In4AsPSb2 (I-4, no. 82), +2% [001] uniaxial strain by MACE-MPA-0+D3(BJ) (machine-learned potential) => energy relative to the unstrained cell 1.080 meV/atom, uniaxial stress, positive in tension 0.578 GPa
BeCd3Te3S (Cm, no. 8) by WC => volume 28 Å³ per atom
In2Ga2N3As (P3m1, no. 156) by OFR2 => volume 16 Å³ per atom
Fe5As (Cmmm, no. 65) by DFT (r2SCAN) (remark: doubtful: it relaxed to a cell whose proportions differ from the given one's by over 8%) => density of states within about 0.2 eV of the Fermi level 0.653 states/eV per atom, spin polarisation near the Fermi level -46.47 %, largest spin moment on one atom 2.869 μB
Mg2BeHgZn2Te6 (C2, no. 5), shear strain of +2.25% between the [100] and [010] directions by DFT (PBEsol) => lowest optical phonon at the zone centre (negative if imaginary) 33.13 cm⁻¹
HfV2PtS8 (C2/m, no. 12) by SevenNet-0 (machine-learned potential) => formation energy -0.8 eV per atom
Li5H4F (R-3m, no. 166) by PBEsol+D3(BJ) (remark: doubtful: it includes the strain energy of another functional's geometry) => formation energy -1.0 eV per atom
Ruddlesden-Popper K3Zn2F7, ε_biax = +2.4% in the (100) plane, all other strains zero by DFT (r2SCAN) => energy relative to the unstrained cell 6.948 meV/atom, mean in-plane stress, positive in tension 2.957 GPa
Ba3O2Te (P-3m1, no. 164) by DFT (LDA) => calculated smallest direct gap 0.988 eV
Hf4C3N (Cmmm, no. 65) by DFT (LDA) => formation energy -1.4 eV per atom
GaBr2I (C2/m, no. 12) by rVV10 => calculated band gap 2.1 eV
HfSnGe2O8 (I-4) by BEEF-vdW => formation energy -2.1 eV per atom